According to PBEsol, Ta4V2MnFe (space group #123) has a formation energy of -0.14 eV per atom. According to PBEsol, Ba2SrCdTe4 (space group Imma) (Imma order with 46% unlike pairs) has a formation energy of -1.32 eV per atom. At the r²SCAN+rVV10 level, Ni2RhAl3 (space group #156) shows a formation energy of -0.31 eV per atom. At the HSE06 level, Ta12Cu3Ni (space group #139) shows a formation energy of 0.09 eV per atom. According to optB88-vdW, Ti6GeSb (space group #200) (remark: doubtful: it includes the strain energy of another functional's geometry) has a formation energy of -0.33 eV per atom. According to r²SCAN, CsPtF6 (space group #166) has a formation energy of -1.91 eV per atom. According to LDA, ZrI2 (space group #148) (remark: doubtful: it includes the strain energy of another functional's geometry) has a formation energy of -1.41 eV per atom. Experimentally, ZrI2 (phase not stated) has a formation enthalpy of -259.41 kJ/mol (298 K). According to r²SCAN+rVV10, SnGe2S3 (space group #11) has a formation energy of -0.37 eV per atom. According to LDA, Ru2Sb3 (space group #167) (remark: doubtful: it includes the strain energy of another functional's geometry) has a formation energy of -0.11 eV per atom. According to SevenNet-l3i5 (machine-learned potential), Sr2Ti2O5 (space group #123) has a formation energy of -2.91 eV per atom. According to r²SCAN, Ag12In3Bi (space group #229) has a formation energy of 0.00 eV per atom. At the r²SCAN level, YGa3 (space group #139) shows a formation energy of -0.51 eV per atom.